When the first transition state in the aqueous cleavage of the Si-N bond of Si(OSi(OH)3)(OH)2-NHSiH3 (a cluster model of nitride with silica on it) by HF with H3O⁺ (3 further explicit waters, etchant at 1 mol/L, its parts already together, associative path; at this point: Si-F forms) is calculated with B3LYP-D4/C-PCM, the d(Si–N) for the bond to the leaving group is 1.869 Å, the imag. freq. (abs. value) is 164 cm^-1, the incipient Si–F bond length is 2.355 Å and the forming bond–leaving group bond angle is 173 degrees.